Simulation summary

KSr2SbCl8 (P2/m) by r2SCAN+rVV10 → splitting of the top two valence bands 0.75 eV
Rb2Gd2Te3S (P3m1) by r2SCAN+rVV10 → effective mass of electrons 0.66 m_0
Sc3IrGa3Sn2 (P-62m) by r²SCAN → average Bader volume of Sc 12.2 Å3, average Bader volume of Ir 24.9 Å3, average Bader volume of Ga 17.2 Å3, average Bader volume of Sn 31.3 Å3
Ca3GeSi2O9 (P-1) by r²SCAN → Pugh's ratio B/G 2.05, longitudinal wave velocity 7.03 km/s, shear wave velocity 3.82 km/s, average acoustic velocity 4.27 km/s, Debye temperature TD 532 K, κph,min 1.4 W/m-K
FeP2O6 (C2/c) by HSE → maximum absolute site-projected moment within Fe spheres 3.48 μ_B
Na2CaP2S6·8H2O (C2/c) by r2SCAN+rVV10 → rate of change of the band gap with pressure 71.4 meV/GPa, calculated band gap volume deformation potential -2.05 eV, calculated hydrostatic deformation potential of the lowest direct gap (dE/d ln V) -2.05 eV, bulk modulus of elasticity 28.7 GPa
Sr3Ag2Au9 (Immm) by r²SCAN → stiffness matrix element C44 23.6 GPa, stiffness matrix element C55 22.9 GPa, stiffness matrix element C66 24.5 GPa
Sc3Cu4Sn2Si2 (Immm) by r²SCAN → scandium 3d occupation number per atom 2.0, Sc 3d-band center vs. EF (occupied states) -2.10 eV, copper 3d occupation number per atom 9.7, Cu 3d-band center vs. EF (occupied states) -3.64 eV, tin 5s occupation number per atom 1.4, Sn 5s-band center vs. EF (occupied states) -8.04 eV
Sc6GaSn2 (P-62m) by r²SCAN → unscreened Drude ħω_p 2.00 eV, lowest of the three principal unscreened plasma energies 1.36 eV, energy of the lowest plasmon mode 14.05 eV, solar absorptivity of the opaque material 52 %, light transmittance τv of a 10 nm layer 29 %, width of the hyperbolic region 0.00 eV
Y3RuAg2 (P4/mmm) by r²SCAN → ρλ along the worst axis 14.5 ×10⁻¹⁶ Ω m²
Ra2CuWO6 (I4/mmm) by r2SCAN+U → largest magnetic moment from the spin density integrated over an atomic sphere 0.71 μ_B
Hf2Al3C4 (P63/mmc) by r²SCAN → R at λ = 450 nm 37 %, R at λ = 550 nm 34 %, R at λ = 633 nm 32 %, R at λ = 650 nm 31 %